Formula & Space group & Theory & Result \\
\hline
tantalum trisulfide & P21/m & r²SCAN+rVV10 & single-crystal elastic constant C11 204 GPa; single-crystal elastic constant C12 28.5 GPa; single-crystal elastic constant C13 17.1 GPa; single-crystal elastic constant C22 225 GPa; single-crystal elastic constant C23 23.3 GPa; single-crystal elastic constant C33 71.4 GPa \\
Ti4MgO8 & F-43m & r²SCAN+U & single-crystal elastic constant C11 189 GPa; single-crystal elastic constant C12 96.6 GPa; single-crystal elastic constant C44 78.4 GPa \\
Mg3Pd3Au2 & Pmmm & r²SCAN & single-crystal elastic constant C44 75.3 GPa; single-crystal elastic constant C55 58.3 GPa; single-crystal elastic constant C66 69.6 GPa \\
Sn4BiSb2 & R-3m & r²SCAN+rVV10 & single-crystal elastic constant C11 86.9 GPa; single-crystal elastic constant C12 25.9 GPa; single-crystal elastic constant C13 34.4 GPa; single-crystal elastic constant C33 70.4 GPa; single-crystal elastic constant C44 37.7 GPa; single-crystal elastic constant C14 14.1 GPa \\
RhZrSr & P4/nmm & r²SCAN & single-crystal elastic constant C11 105 GPa; single-crystal elastic constant C12 53.9 GPa; single-crystal elastic constant C13 37.0 GPa; single-crystal elastic constant C33 37.6 GPa; single-crystal elastic constant C44 13.0 GPa; single-crystal elastic constant C66 33.3 GPa \\
CdNd2Ge2 & P4/mbm & r²SCAN & single-crystal elastic constant C11 102 GPa; single-crystal elastic constant C12 53.9 GPa; single-crystal elastic constant C13 57.9 GPa; single-crystal elastic constant C33 124 GPa; single-crystal elastic constant C44 70.0 GPa; single-crystal elastic constant C66 54.3 GPa \\
In5Ga2Sn & P-1 & r²SCAN & single-crystal elastic constant C11 55.6 GPa; single-crystal elastic constant C12 33.7 GPa; single-crystal elastic constant C13 44.1 GPa; single-crystal elastic constant C22 60.8 GPa; single-crystal elastic constant C23 36.7 GPa; single-crystal elastic constant C33 53.3 GPa \\
ZnCa2BaSe4 & Cmcm & r²SCAN+rVV10 & single-crystal elastic constant C44 14.3 GPa; single-crystal elastic constant C55 27.7 GPa; single-crystal elastic constant C66 39.2 GPa \\
lanthanum ytterbium oxide & Pnma & r²SCAN & single-crystal elastic constant C44 69.3 GPa; single-crystal elastic constant C55 66.2 GPa; single-crystal elastic constant C66 79.3 GPa \\
anorthite (CAS2) & P-1 & r²SCAN & single-crystal elastic constant C11 132 GPa; single-crystal elastic constant C12 66.5 GPa; single-crystal elastic constant C13 55.0 GPa; single-crystal elastic constant C22 153 GPa; single-crystal elastic constant C23 81.7 GPa; single-crystal elastic constant C33 144 GPa \\
C6H6CdN4 & P-1 & r²SCAN+rVV10 & single-crystal elastic constant C44 7.5 GPa; single-crystal elastic constant C55 8.0 GPa; single-crystal elastic constant C66 6.7 GPa; single-crystal elastic constant C14 2.5 GPa; single-crystal elastic constant C15 2.8 GPa; single-crystal elastic constant C16 1.1 GPa \\
molybdenum trifluoride & R-3c & r²SCAN+U & single-crystal elastic constant C11 44.2 GPa; single-crystal elastic constant C12 1.2 GPa; single-crystal elastic constant C13 26.7 GPa; single-crystal elastic constant C33 64.0 GPa; single-crystal elastic constant C44 40.4 GPa; single-crystal elastic constant C14 -20.0 GPa \\
RhNi2Mg2O6 & C2/m & r²SCAN+U & single-crystal elastic constant C44 99.1 GPa; single-crystal elastic constant C55 86.4 GPa; single-crystal elastic constant C66 87.5 GPa; single-crystal elastic constant C15 -1.9 GPa; single-crystal elastic constant C25 9.5 GPa; single-crystal elastic constant C35 4.6 GPa \\
Al4PtYGe2 & R-3m & r²SCAN & single-crystal elastic constant C11 187 GPa; single-crystal elastic constant C12 63.8 GPa; single-crystal elastic constant C13 47.5 GPa; single-crystal elastic constant C33 173 GPa; single-crystal elastic constant C44 56.1 GPa; single-crystal elastic constant C14 11.4 GPa \\
Pt2Ni2Hf3As4 & Pm & r²SCAN & single-crystal elastic constant C46 8.5 GPa \\
CrP3O9 & Cc & r²SCAN+U & single-crystal elastic constant C46 6.1 GPa \\
breyite (calcium metasilicate) & P-1 & r²SCAN & single-crystal elastic constant C24 -2.2 GPa; single-crystal elastic constant C25 2.7 GPa; single-crystal elastic constant C26 -12.7 GPa; single-crystal elastic constant C34 -14.2 GPa; single-crystal elastic constant C35 15.9 GPa; single-crystal elastic constant C36 -4.9 GPa \\
V5O12 & P21/c & r²SCAN+U & single-crystal elastic constant C11 119 GPa; single-crystal elastic constant C12 47.5 GPa; single-crystal elastic constant C13 17.5 GPa; single-crystal elastic constant C22 123 GPa; single-crystal elastic constant C23 17.1 GPa; single-crystal elastic constant C33 64.4 GPa \\
C10H9ClO3 & P-1 & r²SCAN+rVV10 & single-crystal elastic constant C44 3.7 GPa; single-crystal elastic constant C55 10.9 GPa; single-crystal elastic constant C66 13.2 GPa; single-crystal elastic constant C14 0.1 GPa; single-crystal elastic constant C15 4.1 GPa; single-crystal elastic constant C16 -8.3 GPa \\
WCaF5 & C2/c & r²SCAN+U & single-crystal elastic constant C46 -9.5 GPa \\
CrMnS4 & C2/m & r²SCAN+rVV10 & single-crystal elastic constant C46 -16.9 GPa \\
InPtZr & P-62m & r²SCAN & single-crystal elastic constant C11 247 GPa; single-crystal elastic constant C12 117 GPa; single-crystal elastic constant C13 119 GPa; single-crystal elastic constant C33 188 GPa; single-crystal elastic constant C44 81.7 GPa \\
V2S3 & P21/m & r²SCAN & single-crystal elastic constant C46 14.9 GPa \\
GaBrCl & C2/m & r²SCAN+rVV10 & single-crystal elastic constant C44 12.2 GPa; single-crystal elastic constant C55 13.8 GPa; single-crystal elastic constant C66 5.2 GPa; single-crystal elastic constant C15 -2.2 GPa; single-crystal elastic constant C25 -2.6 GPa; single-crystal elastic constant C35 -1.3 GPa \\